DFT results

Q: What does ωB97X-D3(BJ) give for an intermediate of the gas-phase ligand exchange VOCl3 + Al(N(CH3)2)3 → VO(N(CH3)2)Cl2 + Al(N(CH3)2)2Cl (singlet, with both the old and the new bonds)?
A: The ΔS with respect to the free reactants at 298 K and 1 bar is -193.2 J/(mol K) and the Hirshfeld fragment charge (first reactant) is -0.11 e.

Q: What does r2SCAN give for Sb on Ta's site in amorphous Ta4N (mean over sites) (remark: a learned potential made the glass)?
A: The net atomic charge of Sb from Bader analysis is -0.78 e, the Bader volume of Sb is 22.7 Å³, the magnetic moment per Sb atom is 0 μ_B and the d$_{min}$(Sb–X), X = any neighbouring atom is 2.60 Å.

Q: What does LAK on r2SCAN geometries give for an O atom (of a hydroxyl; neighbours In at 2.13 Å (which has 5 O), Zn at 2.25 Å (4 O), In at 2.28 Å (6 O); H at 1.018 Å; 1.02 Å from the defect) at interstitial H (charge +1; as a hydroxyl; nearest metals In at 2.5 Å, In at 2.6 Å, Zn at 2.7 Å, In at 2.8 Å and Zn at 2.9 Å) in In-Zn-O in the amorphous phase (In:Zn at. ratio 2:1) (remark: such values missed their lab check; a learned potential made the glass; the sign means little, as η is near 1)?
A: The ¹⁷O quadrupole coupling C_Q (eQV_zz/h) is 3.36 MHz and the EFG asymmetry parameter η is 0.99.

Q: What does r2SCAN give for N on O's site next to a vacancy of La in hexagonal La2O3 [P-3m1] (charge +4, at a 4-fold site of O, C1 symmetry, local vibrational mode: the 6th highest of 6, mostly of atoms other than the defect's N)?
A: The KE(O)/KE(mode) for O at 1.24 Å from defect N (higher ratio of 2 such atoms) is 0.36, the fractional contribution to the mode's kinetic energy from the smaller contributor of 2 oxygen atoms 1.24 Å from the defect's nitrogen is 0.34, the fractional contribution to the kinetic energy of the mode from one oxygen atom located 1.28 Å from the defect nitrogen is 0.23 and the fractional contribution of the defect's nitrogen atom to the kinetic energy of the mode is 0.07.

Task: estimate the PBEsol result for interstitial H at the Σ5 (210)[001] symmetric tilt grain boundary in rock-salt TiN (one solute atom per 0.80 nm²) (remark: not checked against measurements).
Answer: segregation energy of the most favorable segregation site, with respect to an interstitial site in bulk TiN (negative for binding) -2.52 eV

Task: estimate the r2SCAN+rVV10 result for zinc blende AlN with Zn on 12.5% of the cation sites and Ge on 12.5% of the cation sites (stress-free, one quasi-random Al36Zn6Ge6N48 cell) (remark: the same calculation in HSE06 missed its lab check).
Answer: theoretical energy band gap (counting any defect levels) 2.78 eV

Q: What does LDA give for gallium-doped wurtzite ZnO (8.33% of the cation sites) with 4.17% compensating cation vacancies (stress-free, one quasi-random Zn42Ga4O48 cell, uniform polarization reversal through the layered hexagonal structure)?
A: The spontaneous polarization P$_{s}$ (half the switched charge along c) is 87.1 μC cm⁻².

Task: estimate the r2SCAN on HSE06 geometries result for Ga on Zn's site next to Li on Zn's site in InGaZnO4 [P2/m] (Ga and Zn ordered in rows, charge +1, spin 1/2, about C1 symmetry, nucleus: Ga with 5 O at 1.87 to 2.12 Å, 1.92 Å from the atom with the most spin) (remark: the sign means little, as η is near 1).
Answer: nuclear quadrupole coupling constant (NQCC) of gallium-69 10.4 MHz